DFT results

| Formula | Case | Functional | Remark | ¹⁷O NMR quadrupolar coupling parameter C_Q [MHz] |
|---|---|---|---|---|
| low-density a-InGaZnO₄ model with ρ = 4.75 g·cm⁻³ | O atom (bonded to 2 In and 1 Zn; 3.89 Å from the defect) at interstitial H (charge +1; as a hydroxyl; nearest metals In at 2.5 Å, In at 2.6 Å, In at 2.7 Å, Zn at 2.9 Å and Ga at 3.2 Å) | HSE06 on r2SCAN geometries | such values missed their lab check; a learned potential made the glass | 4.88 |